Calculated properties

We ran scalar-relativistic r²SCAN on an isolated Au⁰–Bi⁰ atom pair (most stable electronic state found within the spin-unrestricted approach) (remark: spin-contaminated, so the true ground state's may differ) and found that its twice the total spin projection (2S_z) at 0.6 Å is 2.
When SiMe3Cl adsorbed on bare α-Al2O3(0001) (intact molecule, surface coverage 0.73 nm^-2) is calculated with RPA@PBEsol//r²SCAN+rVV10 (remark: not checked against measurements; at best metastable, as a reacted form is lower in r2SCAN+rVV10), the E_ad (negative values indicate attraction to the surface) is -0.88 eV.
We ran ωB97M-V/SMD//B3LYP-D4 on the second intermediate in the aqueous cleavage of the Si-Ge bond of SiH(GeH3)F-GeH3 (a cluster model of SiGe) by F⁻ (3 further explicit waters, etchant at 1 mol/L, associative path; at this point: with the bond broken and a new group on the center) and found that its partial charge on the central Si from IAO population analysis is 1.33 e and its IAO-derived partial atomic charge on the Ge being displaced is -0.40 e.
We ran r²SCAN+rVV10 with PBEsol's Born charges and ε∞ on rutile TiO2 ((101) film clamped to the lattice of RuO2, space group P21/c, the ideal rutile cell's axes, single domain at 0 K and fixed strain) (remark: this method missed its lab check; functionals disagree over twofold along one direction; undoped rutile TiO2 comes out much too soft) and found that its minimum principal static relative permittivity is 154, its second-largest principal static dielectric constant is 202 and its largest principal static dielectric constant is 318.
We ran scalar-relativistic CCSD(T) on an isolated Ne⁰–Ir⁰ atom pair (head-on approach along the lowest potential curve found, at the stated c.m. energy) (remark: not checked against measurements; lacks spin-orbit coupling, which matters here) and found that its minimum interatomic separation R_min in a collision at 3 eV is 1.762 Å, its minimum interatomic separation R_min in a collision at 10 eV is 1.459 Å and its minimum interatomic separation R_min in a collision at 30 eV is 1.220 Å.
When near-interfacial V_O in an amorphous SiO2/InGaZnO4 bilayer, both layers amorphous (d_int = 6.4 Å (in a-InGaZnO4, from interface #1)) is calculated with r²SCAN (remark: one site in one model; one charge is only metastable; the glass itself may hold the carrier; a nearby site is lower; a lower state of another sort isn't counted; a lower structure may be missing; the same calculation in HSE06 missed its lab check), the thermodynamic charge-state transition energy (+2/+1) measured from the valence band top of amorphous InGaZnO4 is 2.09 eV and the thermodynamic charge-state transition energy (+2/0) measured from the valence band top of amorphous InGaZnO4 is 1.70 eV.
We ran PBE0-D3(BJ) on the gas-phase reaction CoI2 + H2 → CoHI + HI (remark: not checked against measurements; the saddle lies below the separated products; spin-orbit coupling is treated only roughly; oxidative addition wasn't searched) and found that its single-step enthalpy barrier at 298 K from separated reactants is 133.1 kJ/mol and its activation entropy at 298 K and 1 bar for a single step, relative to separated reactants is -77 J/(mol K).
We ran transition-state theory on optB88-vdW//r²SCAN+rVV10 on the reaction Ta(NMe2)5 → Ta(NMe2)4* + NMe2* (Ta(NMe2)5 = pentakis(dimethylamido)tantalum) at a full inhibitor layer of butanethiol (bound by BuSH → C4H9S* + ½ H2; 6.1 per nm²) on bare Cu(111) surface (A = 1.48 nm², P = 10 Pa) (remark: not checked against measurements; a higher saddle may lie on the way; a surface atom is drawn up, over an unknown barrier; from a constrained structure, not a true saddle; with estimated vibrations) and found that its log k (base 10, k in s⁻¹) for the surface reaction from the adsorbed state at 250 °C is -13.4.